Computed values

## defect chalcopyrite HgGa2S4 (space group I-4)
r2SCAN meta-GGA results
electronic dielectric permittivity εel (r2SCAN meta-GGA): 6.06

## SrAgP (space group P6_3/mmc)
r2SCAN meta-GGA results
electronic dielectric permittivity εel (r2SCAN meta-GGA): 11.04

## NaPr3Ge4O13 (space group P-1)
r2SCAN meta-GGA results
electronic dielectric permittivity εel (r2SCAN meta-GGA): 3.53

## Cd2SeS (space group P3m1)
r2SCAN meta-GGA results
electronic dielectric permittivity εel (r2SCAN meta-GGA): 5.89

## HgGa2Se3 (space group C2/m)
r2SCAN meta-GGA results
electronic dielectric permittivity εel (r2SCAN meta-GGA): 7.08

## CuInSeS (space group I2_12_12_1)
r2SCAN meta-GGA results
electronic dielectric permittivity εel (r2SCAN meta-GGA): 10.75

## BaPbCl2F2 (space group P4mm)
r2SCAN meta-GGA results
electronic dielectric permittivity εel (r2SCAN meta-GGA): 3.53

## Ag2ZnSnS4 (space group I-42m)
r2SCAN meta-GGA results
electronic dielectric permittivity εel (r2SCAN meta-GGA): 6.90

## RbReO4 (space group I4_1/a)
r2SCAN meta-GGA results
electronic dielectric permittivity εel (r2SCAN meta-GGA): 2.56

## BaY2F8 (space group C2/m)
r2SCAN meta-GGA results
electronic dielectric permittivity εel (r2SCAN meta-GGA): 2.45

## BaWN3 (space group C2/m)
r2SCAN meta-GGA results
electronic dielectric permittivity εel (r2SCAN meta-GGA): 7.85

## KScGe2O6 (space group C2/c)
r2SCAN meta-GGA results
electronic dielectric permittivity εel (r2SCAN meta-GGA): 3.29

## Si(SeO4)2 (space group C2/c)
r2SCAN meta-GGA results
electronic dielectric permittivity εel (r2SCAN meta-GGA): 2.81

## Cu4TiTe4 (space group P-43m)
r2SCAN meta-GGA results
electronic dielectric permittivity εel (r2SCAN meta-GGA): 11.50

## In3GaP4 (space group P-43m)
r2SCAN meta-GGA results
electronic dielectric permittivity εel (r2SCAN meta-GGA): 9.63

## half-Heusler ScRhTe
r2SCAN meta-GGA results
electronic dielectric permittivity εel (r2SCAN meta-GGA): 14.95

## LuCuO2 (space group R-3m)
r2SCAN meta-GGA results
electronic dielectric permittivity εel (r2SCAN meta-GGA): 4.80

## Mg6SiO8 (space group Fm-3m)
r2SCAN meta-GGA results
electronic dielectric permittivity εel (r2SCAN meta-GGA): 2.87

## CaYAlO4 (space group I4mm)
r2SCAN meta-GGA results
electronic dielectric permittivity εel (r2SCAN meta-GGA): 3.82

## CuScS2 (space group P3m1)
r2SCAN meta-GGA results
electronic dielectric permittivity εel (r2SCAN meta-GGA): 9.35

## SrZn2O3 (space group Immm)
r2SCAN meta-GGA results
electronic dielectric permittivity εel (r2SCAN meta-GGA): 4.15

## NaSbS2 (space group C2/m)
r2SCAN meta-GGA results
electronic dielectric permittivity εel (r2SCAN meta-GGA): 17.01

## Cu2ZnSnS4 (space group I-42m)
r2SCAN meta-GGA results
electronic dielectric permittivity εel (r2SCAN meta-GGA): 9.40
expt.: Cu2ZnSnS4 (I-4): electronic permittivity 6.95 (Sellmeier extrapolation to infinite wavelength, spectroscopic ellipsometry)

## LaNb7O12 (space group P2_1/c)
r2SCAN meta-GGA results
electronic dielectric permittivity εel (r2SCAN meta-GGA): 9.78